Calculated properties

O vacancy with added H near the amorphous HfO2/amorphous In3GaZn2O8 interface, 2.0 Å into the amorphous HfO2 from interface 1 by r2SCAN (remark: one site in one model; a lower structure may be missing; the passivant doesn't stay bonded at the defect; its depth differs with its charge; not checked against measurements) -> DFT reaction energy of passivation against H2 molecules, E_F at mid-gap in amorphous In3GaZn2O8 (negative values exothermic) -1.04 eV
diamond cubic Si [Fd-3m], Mn_Si, in its lowest form at each charge by r2SCAN -> relaxation volume for q = -2, E_F at the VBM 4.7 Å3, relaxation volume (charge state -2, electron reservoir at the CBM) 10.3 Å3, ∂E^f/∂ε_biax, (001) plane, tensile ε > 0, q = -2, E_F = VBM -36 meV/%, linear coefficient of E_f(ε) for uniaxial stress in the [110] direction, ε > 0 in tension, charge state -2, ε_F at the VBM -17 meV/%
interstitial H near the interface of nitrided SiO2 on 4H-SiC(11-20), 3.8 Å into the amorphous SiO2 from interface 2, bonded to 1 N at charge +1, bonded to 1 Si at charge -1, Fermi level at the VBM of 4H-SiC, against H2 molecules by HISS (remark: one site in one model; its depth differs with its charge; not checked against measurements) -> formation energy of the defect with charge q = +1 -1.69 eV
WN/o-Hf0.5Zr0.5O2/WN stack in short circuit ((001)-oriented Pca2_1 film, W-terminated (0001) electrodes), 8 cation planes thick, ordered alloy, NiAs-type WN strained to fit the film, abrupt single-domain model, polarization counted from cubic fluorite, planes counted from the interface that the polarization points away from by r2SCAN+rVV10 (remark: not checked against measurements; the electrode is strained by up to 7.2%) -> mean Bader charge per cation in cation plane 1 2.50 e, mean Bader charge per cation in cation plane 2 2.66 e, mean Bader charge per cation in cation plane 3 2.67 e, mean Bader charge per cation in cation plane 4 2.67 e, mean Bader charge per cation in cation plane 5 2.67 e, mean Bader charge per cation in cation plane 6 2.67 e
monocation [Fe(NO3)2(H2O)4]⁺ in water solution, octahedral, sextet, ligand bound by 2 O; ligand, in any protonation state: nitrate by ωB97M-V/SMD//B3LYP-D4 with 12 explicit outer waters -> sum of IAO charges on the outer-shell water molecules 0.56 e
amorphous Si3N4 with 4.3 NH2 and 4.3 NH per nm², reaction [CHO2]* + MoCl5 → Cl* + [CHO2]MoCl4 at a full inhibitor layer of HCOOH (bound by HCOOH + NH2* → CHO2* + NH3; 4.3 per nm²), 1.16 nm² cell by rev-vdW-DF2//r2SCAN+rVV10 (remark: not checked against measurements; its edge-sharing tetrahedra may be unusually reactive; one patch of a glass that a learned potential made; the slab has a lower form) -> transition-state energy relative to the separated reactants 1.21 eV, transition-state energy relative to the adsorbed state 2.13 eV, final-state energy with products adsorbed, relative to reactants at infinite separation -0.56 eV, overall reaction energy, separated reactants to separated products 0.35 eV
a-InGaZnO4 (cooling rate 3 K/ps), O atom (neighbours Ga at 1.85 Å (which has 3 O), Ga at 1.90 Å (5 O), Zn at 1.98 Å (5 O); 3.13 Å from the defect) at an O vacancy (charge +1; the missing O was bonded to 1 In, 1 Ga and 2 Zn; nearest metals Ga at 1.8 Å, Zn at 2.1 Å, Zn at 2.5 Å, In at 2.6 Å and Ga at 3.5 Å) by HSE06 on r2SCAN geometries (remark: not checked against measurements; a learned potential made the glass; it may ionize in a larger cell; this form is never the stable one in HSE06) -> A_iso(¹⁷O) -55.3 MHz, smallest-magnitude principal component of the oxygen-17 hyperfine interaction -45.0 MHz, principal ¹⁷O hyperfine coupling constant of intermediate magnitude -45.3 MHz, largest-magnitude principal value of the ¹⁷O hyperfine tensor -75.6 MHz
gas-phase dissociative ionization e⁻ + PH2(tBu) → PH(tBu)⁺ (rearranged) + H + 2 e⁻ by PBE0-D3(BJ)//ωB97X-D3(BJ) (remark: not checked against measurements) -> thermochemical threshold at 0 K 9.97 eV
t-ZrO2, Ru_Zr by HSE06 -> PL FWHM (300 K, hole capture, initial charge -1) 0.64 eV
amorphous In2O3, In atom (bonded to 6 O at 2.07 to 2.30 Å), defect-free, quenched sample 3 by LAK on r2SCAN geometries (remark: such values missed their lab check, which had only other elements; a learned potential made the glass) -> nuclear quadrupole interaction constant C_Q(¹¹⁵In) -130 MHz
the reaction CH2C(CH)CH2O* + O* → CH2C(C)CH2O* + OH* on Ru(10-15) by RPBE//rev-vdW-DF2 -> activation energy E_a (reference: reactants adsorbed separately) 1.28 eV
Si dangling bond (backed by two N and one O) with P in place of the Si near the interface of SiO2 on Si3N4, 0.7 Å into the amorphous Si3N4 from interface 2 by HSE06 (remark: one site in one model; the glass itself may hold the carrier; this method missed its lab check) -> +1/0 CTL referenced to the VBM of amorphous Si3N4 0.42 eV, -1/-2 CTL referenced to the VBM of amorphous Si3N4 3.71 eV